Calculated properties

Formula; Theory; Total magnetic moment per atom [μB/atom]
Ti2NCl2 MXene; r2SCAN; 0.0
kappa-Hf9Re4Co; r2SCAN; 0.0